Computed values

compound	symmetry	method	remark	maximum zone-center phonon frequency (no LO-TO splitting) [1/cm]
orthorhombic Sc4Se	Cmce, #64	SevenNet-0 (machine-learned potential)	without LO-TO splitting	254